{"formula": "an O vacancy near the interface of amorphous La2O3 on amorphous SiO2", "case": "4.1 Å into the amorphous La2O3 from interface 1, at a site bonded to 4 La", "xc": "HSE06 hybrid DFT", "remark": "one site in one model; shallow levels aren't counted; a nearby site is lower; a lower state of another sort isn't counted; a lower structure may be missing", "stable charge state q at EF = EV (amorphous La2O3) [e]": 2, "stable charge state with the Fermi level at the conduction band minimum of a-La2O3 [e]": 0.00}
{"formula": "splitting of surface-bound BH2N(C(CH3)(NCH3))(CH3) into surface-bound BHN(C(CH3)(NCH3))(CH3) and one hydrogen adatom on the (0001) face of ruthenium", "xc": "harmonic transition-state theory on rev-vdW-DF2", "remark": "this method missed its lab check on barriers; a lower, chelated state may have been missed", "log₁₀ of the forward rate constant kf (s⁻¹) at 200 °C": 12.3, "log₁₀ of the forward rate constant kf (s⁻¹) at 300 °C": 12.5, "log₁₀ of the forward rate constant kf (s⁻¹) at 400 °C": 12.7}
{"formula": "ordered Mg0.125Zn0.875Se", "sg": "F-43m", "case": "Ge replacing Zn, an ordered alloy, on the 4b site with 4 Se neighbours at a mean 2.47 Å", "xc": "r2SCAN meta-GGA", "d_min(Ge–Se), q = +2 [Å]": 2.40, "displacement of Ge from the lattice site in charge state +2 [Å]": 0.01}
{"formula": "the reaction SiCl4* → SiCl3* + Cl* on Ni/Si-terminated NiSi(111) precovered with 1.7 CH2CHCH2 per nm²", "case": "1.16 nm² cell", "xc": "harmonic transition-state theory on optB88-vdW//rev-vdW-DF2", "remark": "the same calculation in rev-vdW-DF2 missed its lab check on clean surfaces' barriers; DFT didn't follow the whole path; may be too fast, as any rise to the separated fragments isn't counted", "log₁₀ of the forward rate constant kf (s⁻¹) at 200 °C": 7.6, "log₁₀ of the forward rate constant kf (s⁻¹) at 300 °C": 8.4, "log₁₀ of the forward rate constant kf (s⁻¹) at 400 °C": 9.0, "log10 γ (reaction probability per gas-phase collision with the surface, no blocking by the layer, 300 °C)": -2.4}
{"formula": "Ge", "case": "Bi substitutional neighboring a single vacancy, at the measured lattice, charge 0, spin 1/2, about Cs symmetry, nucleus: Ge with 4 Ge at 2.45 to 2.46 Å, 4.18 Å from the atom with the most spin, mean of 2 alike", "xc": "HSE06 hybrid DFT", "remark": "probably depends on the cell's size; sensitive to the k-mesh", "N↑ − N↓ in the atom's Voronoi cell [electrons]": 0.031, "s-projected spin magnetization within the atom's PAW sphere [electrons]": 0.002, "l = 1 component of the spin population in the atom's PAW sphere [electrons]": 0.018, "d-projected spin magnetization within the atom's PAW sphere [electrons]": 0.001}
{"formula": "COOH_ad on the rhodium (211) facet already bearing Cp ligands at a surface density of 1.7 nm⁻²", "case": "1.78 nm² cell", "xc": "rev-vdW-DF2", "remark": "this method missed its lab check on clean surfaces; the search may have missed a lower arrangement of the layer", "formation energy relative to H2O(g), CH4(g) and H2(g) [eV]": 0.87}
{"formula": "SiH3(NMe2) adsorbed on GaAs(100)-(2×2), ending in As-S pairs", "case": "coverage 0.78 per nm², intact", "xc": "ωB97M-V//r2SCAN+rVV10", "remark": "not checked against measurements", "E_ads (negative for stable adsorption) [eV]": -0.59}
{"formula": "diamond cubic Si", "sg": "Fd-3m", "case": "Ga on Si's site next to interstitial Cr, net spin 4 μB at charge +1 and 5 μB at charge 0", "xc": "r2SCAN meta-GGA", "remark": "such values missed their lab check", "emission linewidth at 0 K for electron capture by the +1 charge state [eV]": 0.08}